{"formula": "barium calcium rhodium germanide BaCaRh₆Ge₄", "sg": "P6/mmm, #191", "xc": "HSEsol", "remark": "doubtful: the cell and its end members may not have kept one structure", "excess enthalpy over a mechanical mixture of P6/mmm BaRh₃Ge₂ and P6/mmm CaRh₃Ge₂ [meV/atom]": 11.82}